InGaZnO4 in a low-density amorphous state at 4.75 g/cm³, H atom (neighbours Zn at 1.68 Å (which has 3 O), In at 2.13 Å (5 O); nearest O at 2.69 and 3.08 Å) at an O vacancy holding one H (charge 0; as H on metal; the missing O was bonded to 2 In and 1 Zn; nearest metals In at 2.1 Å, Zn at 2.2 Å, In at 2.4 Å, Ga at 3.1 Å and Ga at 3.8 Å)
functional: r2SCAN
remark: a learned potential made the glass; it may ionize in a larger cell; this form is never the stable one in HSE06
local s spin magnetization inside the PAW sphere: 0.014 electrons

amorphous 1:1:2 indium-gallium-zinc oxide, Zn atom (neighbours O at 1.87, 1.91 and 1.96 Å; nearest metal Ga at 3.02 Å; 2.51 Å from the defect) at an O vacancy with one H 2.2 Å away (charge 0; as H on metal; the missing O was bonded to 2 Ga and 1 Zn; the metals nearest to the vacant site are Ga at 1.9 Å, Zn at 2.5 Å, Ga at 2.7 Å, Zn at 3.1 Å and Zn at 3.2 Å)
functional: HSE06 on r²SCAN geometries
remark: a learned potential made the glass; this form is never the stable one in HSE06
local s spin magnetization inside the PAW sphere: 0.005 electrons
p-projected spin density integrated over the atomic PAW sphere: 0.010 electrons
on-site d spin population (PAW sphere): 0.006 electrons

amorphous 1:1:4 indium-gallium-zinc oxide, O atom (neighbours Zn at 1.91 Å (which has 4 O), Zn at 1.96 Å (4 O), In at 2.03 Å (2 O); 3.4 Å from the defect) at an O vacancy holding one H (charge 0; as H on metal; the missing O was bonded to 1 In and 2 Zn; nearest metals Zn at 1.8 Å, Zn at 1.9 Å, In at 2.5 Å, Zn at 2.8 Å and In at 3.0 Å)
functional: HSE06 on r²SCAN geometries
remark: a learned potential made the glass; this form is never the stable one in HSE06
local s spin magnetization inside the PAW sphere: 0.005 electrons
p-projected spin density integrated over the atomic PAW sphere: 0.099 electrons

amorphous 1:2:1 indium-gallium-zinc oxide, O atom (neighbours Ga at 1.89 Å (which has 4 O), Ga at 1.90 Å (4 O), Ga at 1.96 Å (3 O); 2.48 Å from the defect) at an O vacancy holding one H (charge 0; as H on metal; the missing O was bonded to 1 In, 1 Ga and 1 Zn; nearest metals Ga at 1.8 Å, Zn at 2.2 Å, In at 2.5 Å, Zn at 3.2 Å and Ga at 3.2 Å)
functional: r2SCAN
remark: a learned potential made the glass; this form is never the stable one in HSE06
local s spin magnetization inside the PAW sphere: 0.012 electrons
p-projected spin density integrated over the atomic PAW sphere: 0.057 electrons

amorphous 2:1:1 indium-gallium-zinc oxide, H atom (neighbours In at 2.02 Å (which has 5 O), Zn at 2.02 Å (3 O), In at 2.09 Å (4 O); nearest O at 2.43 and 2.54 Å) at an O vacancy with one H 2.0 Å away (charge 0; as H on metal; the missing O was bonded to 2 In and 2 Zn; the metals nearest to the vacant site are In at 2.1 Å, In at 2.2 Å, Zn at 2.2 Å, Zn at 2.4 Å and Zn at 3.4 Å)
functional: r2SCAN
remark: a learned potential made the glass; it may ionize in a larger cell; this form is never the stable one in HSE06
local s spin magnetization inside the PAW sphere: 0.016 electrons

amorphous GaZnO_x (Ga/Zn = 1/1), H atom (neighbours Ga at 1.66 Å (which has 3 O), Ga at 1.83 Å (3 O); nearest O at 2.61 and 2.65 Å) at an O vacancy holding one H (charge 0; as H on metal; the missing O was bonded to 3 Ga; nearest metals Ga at 1.6 Å, Ga at 2.0 Å, Ga at 2.1 Å, Zn at 3.2 Å and Zn at 3.3 Å)
functional: HSE06 on r²SCAN geometries
remark: a learned potential made the glass; it may ionize in a larger cell; this form is never the stable one in HSE06
local s spin magnetization inside the PAW sphere: 0.029 electrons

amorphous InGaO_x (In/Ga = 1/5), O atom (neighbours Ga at 1.86 Å (which has 5 O), In at 2.06 Å (6 O), In at 2.06 Å (3 O); 3.83 Å from the defect) at an O vacancy (charge +1; the missing O was bonded to 1 In and 2 Ga; nearest metals In at 2.1 Å, Ga at 2.2 Å, Ga at 2.4 Å, Ga at 2.8 Å and Ga at 2.8 Å)
functional: HSE06 on r²SCAN geometries
remark: a learned potential made the glass; this form is never the stable one in HSE06
local s spin magnetization inside the PAW sphere: 0.009 electrons
p-projected spin density integrated over the atomic PAW sphere: 0.058 electrons

amorphous In-Ga-Zn oxide (In:Ga:Zn = 1:4:1), In atom (neighbours O at 2.02, 2.05, 2.10, 2.13 and 2.59 Å; nearest metal Ga at 3.15 Å; 7.07 Å from the defect) at an O vacancy holding one H (charge 0; as H on metal; the missing O was bonded to 1 In, 1 Ga and 1 Zn; nearest metals Zn at 2.3 Å, Ga at 2.4 Å, In at 2.6 Å, Ga at 2.9 Å and Zn at 3.1 Å)
functional: r2SCAN
remark: a learned potential made the glass; this form is never the stable one in HSE06
local s spin magnetization inside the PAW sphere: 0.002 electrons
p-projected spin density integrated over the atomic PAW sphere: 0.001 electrons
on-site d spin population (PAW sphere): 0.000 electrons

amorphous In-Ga-Zn oxide (In:Ga:Zn = 1:3:6), Zn atom (neighbours O at 1.95, 1.98 and 2.08 Å; H at 1.76 Å; nearest metal Zn at 2.82 Å; 1.76 Å from the defect) at an O vacancy holding one H (charge 0; as H on metal; the missing O was bonded to 1 Ga and 3 Zn; nearest metals Zn at 1.8 Å, Zn at 2.0 Å, Ga at 2.2 Å, Zn at 2.5 Å and Zn at 3.2 Å)
functional: r2SCAN
remark: a learned potential made the glass; this form is never the stable one in HSE06
local s spin magnetization inside the PAW sphere: 0.005 electrons
p-projected spin density integrated over the atomic PAW sphere: 0.008 electrons
on-site d spin population (PAW sphere): 0.003 electrons

amorphous InGaO_x (In/Ga = 1/2), In atom (neighbours O at 2.03, 2.06, 2.16, 2.22 and 2.25 Å; nearest metal Ga at 3.04 Å; 7.1 Å from the defect) at an O vacancy holding one H (charge 0; as H on metal; the missing O was bonded to 2 In and 2 Ga; nearest metals Ga at 1.7 Å, Ga at 2.3 Å, In at 2.4 Å, In at 2.6 Å and Ga at 3.6 Å)
functional: r2SCAN
remark: a learned potential made the glass; it may ionize in a larger cell; this form is never the stable one in HSE06
local s spin magnetization inside the PAW sphere: 0.005 electrons
p-projected spin density integrated over the atomic PAW sphere: 0.003 electrons
on-site d spin population (PAW sphere): 0.002 electrons